First-principles data

tetragonal Ba1 Hf1 Na1 O6 Sb1 [P4/nmm] by HSE06 => computed band-gap energy 5.38 eV
orthorhombic Bi2 Mg4 O9 [Pbcn] by r²SCAN => K0 129 GPa
hexagonal Hf7 N8 Rb1 [P-6m2] by r²SCAN => crystal elongation from the Wulff construction 1, fractional area of the dominant set of symmetry-equivalent faces on the Wulff polyhedron 73 %
cubic Be1 O4 Rh2 [Fd-3m] by r²SCAN => K0 220 GPa
trigonal Hf2 Se6 Th1 [P-31m], element: Se by r2SCAN+D4 => E_f(V_Se) at the surface 4.22 eV
triclinic Gd8 O24 V7 [P-1] by r2SCAN+U => K0 170 GPa
trigonal Bi1 Te17 Zr9 [P3m1] by r²SCAN => K0 21 GPa
tetragonal As1 In4 P3 [I-42m] by r2SCAN+rVV10 => shear modulus μ 32 GPa, Young's modulus E 84 GPa
hexagonal C1 Ga1 Hf2 [P63/mmc] by GGA-PBEsol => net magnetization 0.00 Bohr magnetons per atom
tetragonal Fr2 O2 Zn1 [I4/mmm] by r2SCAN+rVV10 => V/N 27.6 Å³ per atom
orthorhombic Cd1 F3 K1 [Pnma] by r2SCAN+rVV10 => E_f -2.72 eV atom⁻¹
tetragonal Ge1 K1 O2 Te2 Ti4 [P4mm], (001) surface plane by r²SCAN (remark: on the K side of (001), next to Ge and K) => H2 dissociation barrier starting from the gas-phase molecule at the r2SCAN level 0.55 eV, ETS(H2 dissociation, r²SCAN) 0.55 eV
monoclinic As1 Ru1 Te1 [P21/c] by r2SCAN+rVV10 => net magnetization 0.00 Bohr magnetons per atom
monoclinic Al1 Li4 N6 Si1 Sr2 Y1 [Cm] by r2SCAN+U ΔSCF, scaled to measurement => estimated lowest 4f→5d absorption energy of Ce³⁺ 2.32 eV
monoclinic C9 Ge1 In1 Mg4 Mo6 Ta6 [Cm] by r²SCAN => V/N 13.9 Å³ per atom
Mg9PtAu6 [Pm-3m] by r²SCAN => net magnetization 0.00 Bohr magnetons per atom